Calculated properties

| Compound | Case | Theory | Remark | Result |
|---|---|---|---|---|
| gaseous FCN | name: cyanogen fluoride | PBE0-D3(BJ)//ωB97X-D3(BJ) | - | IE_v 13.43 eV; AIE 13.05 eV |
| gaseous RhHF2 | name: difluorohydridorhodium | PBE0-D3(BJ)//ωB97X-D3(BJ) | not checked against measurements | IE_v 10.73 eV; AIE 10.56 eV; VEA 2.58 eV; adiabatic electron affinity 2.82 eV; vertical detachment energy of the anion 3.12 eV |
| gaseous SnF2I | name: difluoroiodotin | PBE0-D3(BJ)//ωB97X-D3(BJ) | not checked against measurements | IE_v 9.70 eV; AIE 8.97 eV; adiabatic electron affinity 3.91 eV |
| gaseous LuI2 | name: lutetium diiodide | r²SCAN-D4//ωB97X-D3(BJ) | not checked against measurements | IE_v 6.87 eV; AIE 6.74 eV; adiabatic electron affinity 1.66 eV |
| gaseous CoOCl2 | name: dichlorooxocobalt | PBE0-D3(BJ)//ωB97X-D3(BJ) | not checked against measurements | IE_v 11.33 eV; adiabatic ionization energy (AIE) including structural rearrangement of the cation 10.57 eV; VEA 3.75 eV; vertical detachment energy of the anion 4.81 eV |
| gaseous GeMe2Br | name: bromodimethylgermanium | B2GP-PLYP-D3(BJ)//ωB97X-D3(BJ) | not checked against measurements | IE_v 7.86 eV; AIE 6.83 eV; VEA 1.24 eV; adiabatic electron affinity 2.07 eV; vertical detachment energy of the anion 2.67 eV |
| gaseous As(NH2)2 | name: diamidoarsenic | ωB97M-V//ωB97X-D3(BJ) | not checked against measurements | IE_v 6.97 eV; AIE 6.32 eV; adiabatic electron affinity 0.62 eV; vertical detachment energy of the anion 0.94 eV |
| gaseous Ni(O2CH) | name: (formato)nickel | PBE0-D3(BJ)//ωB97X-D3(BJ) | not checked against measurements | IE_v 8.37 eV; AIE 8.22 eV |
| gaseous WEtF5 | name: ethylpentafluorotungsten | PBE0-D3(BJ)//ωB97X-D3(BJ) | not checked against measurements | IE_v 10.94 eV; AIE 9.56 eV; VEA 2.17 eV; adiabatic electron affinity 2.65 eV; vertical detachment energy of the anion 3.26 eV |
| gaseous Sn(SiH3)4 | name: tetrakis(silyl)tin | PBE0-D3(BJ)//ωB97X-D3(BJ) | not checked against measurements | IE_v 9.06 eV; AIE 8.28 eV; adiabatic electron affinity 0.63 eV; vertical detachment energy of the anion 1.79 eV |
| gaseous GeH2F2 | name: difluorogermane | B2GP-PLYP-D3(BJ)//ωB97X-D3(BJ) | - | IE_v 12.90 eV |
| gaseous GeEtCl2 | name: dichloro(ethyl)germanium | CCSD(T)//ωB97X-D3(BJ) | not checked against measurements | IE_v 8.58 eV; AIE 7.53 eV; VEA 2.06 eV; adiabatic electron affinity 2.87 eV; vertical detachment energy of the anion 3.48 eV |
| gaseous IrF3(NH2) | name: amidotrifluoroiridium | ωB97M-V//ωB97X-D3(BJ) | not checked against measurements; spin-contaminated | IE_v 10.48 eV |
| gaseous EtSH | name: ethanethiol | r²SCAN-D4//ωB97X-D3(BJ) | this method's mean absolute error is over its lab check's limit | IE_v 9.09 eV |
| gaseous InCl(AsH3) | name: (arsine)chloroindium | CCSD(T)//ωB97X-D3(BJ) | not checked against measurements | IE_v 9.02 eV; AIE 8.43 eV; VEA 0.32 eV; adiabatic electron affinity 0.44 eV; vertical detachment energy of the anion 0.55 eV |
| gaseous MnH(CO)5 | name: pentacarbonylhydridomanganese | B2GP-PLYP-D3(BJ)//ωB97X-D3(BJ) | not checked against measurements; the double hybrid and the other functionals disagree | IE_v 9.77 eV; AIE 9.61 eV |
| gaseous ZnMe2(PH3) | name: dimethyl(phosphine)zinc | PBE0-D3(BJ)//ωB97X-D3(BJ) | not checked against measurements | IE_v 8.76 eV; AIE 7.82 eV |
| gaseous SiF2(NEtMe) | name: (ethylmethylamido)difluorosilicon | B2GP-PLYP-D3(BJ)//ωB97X-D3(BJ) | not checked against measurements | IE_v 8.09 eV; AIE 6.96 eV; VEA 0.80 eV; adiabatic electron affinity 1.67 eV; vertical detachment energy of the anion 2.58 eV |
| gaseous NiMe2 | name: dimethylnickel | r²SCAN-D4//ωB97X-D3(BJ) | not checked against measurements; a ground state's spin is unsure | IE_v 8.47 eV; AIE 7.55 eV; adiabatic electron affinity 1.42 eV |
| gaseous AsH2(tBu) | name: (tert-butyl)arsine | ωB97M-V//ωB97X-D3(BJ) | - | IE_v 9.07 eV; AIE 8.50 eV |
| gaseous InMe2(SH) | name: dimethyl(sulfanyl)indium | CCSD(T)//ωB97X-D3(BJ) | not checked against measurements | IE_v 9.28 eV; AIE 8.64 eV; adiabatic electron affinity 0.64 eV; vertical detachment energy of the anion 1.45 eV |
| gaseous InClI2 | name: chlorodiiodoindium | B2GP-PLYP-D3(BJ)//ωB97X-D3(BJ) | not checked against measurements | IE_v 9.83 eV; AIE 9.45 eV; adiabatic electron affinity 2.39 eV |
| gaseous ScCl2I | name: dichloroiodoscandium | r²SCAN-D4//ωB97X-D3(BJ) | not checked against measurements | IE_v 9.80 eV; AIE 9.54 eV; adiabatic electron affinity 1.98 eV |
| gaseous PFCl | name: chlorofluorophosphorus | r²SCAN-D4//ωB97X-D3(BJ) | not checked against measurements | IE_v 8.99 eV; AIE 8.83 eV; VEA 0.77 eV; adiabatic electron affinity 1.02 eV; vertical detachment energy of the anion 1.22 eV |
| gaseous SiCl3(NMe2) | name: trichloro(dimethylamino)silane | ωB97M-V//ωB97X-D3(BJ) | not checked against measurements | IE_v 9.19 eV; AIE 8.56 eV; adiabatic electron affinity 0.18 eV; vertical detachment energy of the anion 2.34 eV |
| gaseous PbF | name: lead monofluoride | B2GP-PLYP-D3(BJ)//ωB97X-D3(BJ) | not checked against measurements | IE_v 7.56 eV; AIE 7.50 eV; VEA 0.83 eV; adiabatic electron affinity 0.93 eV; vertical detachment energy of the anion 0.97 eV |
| gaseous CHBrI2 | name: bromodiiodomethane | r²SCAN-D4//ωB97X-D3(BJ) | this method's mean absolute error is over its lab check's limit | IE_v 8.91 eV |
| gaseous GaCl2I | name: dichloroiodogallium | CCSD(T)//ωB97X-D3(BJ) | - | IE_v 10.28 eV |
| gaseous InO2 | name: indium dioxide | r²SCAN-D4//ωB97X-D3(BJ) | not checked against measurements | IE_v 9.86 eV; VEA 3.21 eV; adiabatic electron affinity 3.34 eV; vertical detachment energy of the anion 3.27 eV |
| gaseous MoOF2 | name: difluorooxomolybdenum | ωB97M-V//ωB97X-D3(BJ) | not checked against measurements | IE_v 10.11 eV; AIE 9.61 eV; VEA 1.61 eV; adiabatic electron affinity 1.73 eV; vertical detachment energy of the anion 1.82 eV |
| gaseous Ru(Me-amd)2(CO) | name: carbonylbis(N,N'-dimethylacetamidinato)ruthenium | PBE0-D3(BJ)//ωB97X-D3(BJ) | not checked against measurements | IE_v 6.39 eV; AIE 6.23 eV; adiabatic electron affinity EA_ad (anion undergoes rearrangement) 0.79 eV; VDE of the rearranged anion 2.02 eV |
| gaseous SnH2(NH2) | name: amidodihydridotin | B2GP-PLYP-D3(BJ)//ωB97X-D3(BJ) | not checked against measurements | IE_v 7.70 eV; AIE 6.88 eV; VEA 1.06 eV; adiabatic electron affinity 1.74 eV; vertical detachment energy of the anion 2.40 eV |